We ran LAK ΔSCF on r2SCAN geometries on an O atom (neighbours Ga at 1.86 Å (which has 4 O), Ga at 1.95 Å (4 O), In at 2.05 Å (5 O)) in low-density amorphous structure of InGaZnO4 at 4.75 grams per cubic centimetre (quenched structure 1, no defects) (remark: not checked against measurements; a learned potential made the glass) and found that its E_B(O 1s) − ⟨E_B(O 1s, defect-free film)⟩ is 0.66 eV.

When the gas-phase dissociation Ti(O)H → TiO + H is calculated with ωB97M-V//ωB97X-D3(BJ) (remark: not checked against measurements), the BDE at 0 K is 2.66 eV.

We ran transition-state theory on optB88-vdW//r2SCAN+rVV10 on the reaction Hf(NEtMe)4 → Hf(NEtMe)3* + NEtMe* (Hf(NEtMe)4 = tetrakis(ethylmethylamido)hafnium) at a full inhibitor layer of pyridine (bound by pyridine → C5H4N* + ½ H2; 4.7 per nm²), less one molecule per cell, on clean (110) surface of tungsten (at a gas pressure of 10 Pa, in a 1.48 nm² simulation cell) (remark: not checked against measurements; from a constrained structure, not a true saddle; the final products' energy is unknown; with estimated vibrations) and found that its log₁₀ of the net reaction rate per surface site (s⁻¹) at 150 °C, side reactions ignored is -39.7, its log₁₀ of the net reaction rate per surface site (s⁻¹) at 250 °C, side reactions ignored is -33.5 and its log₁₀ of the net reaction rate per surface site (s⁻¹) at 350 °C, side reactions ignored is -29.2.

We ran RPBE on Ta in hcp Ru at the symmetric tilt grain boundary with boundary plane (10-12) and rotation axis [1-210] (one segregated atom for every 0.69 nm² of boundary) (remark: only its sign in r2SCAN was checked against measurements) and found that its Rice-Wang change in cleavage work per impurity atom (negative when embrittling), impurity at its minimum-energy site on either cleaved surface is 0.10 eV.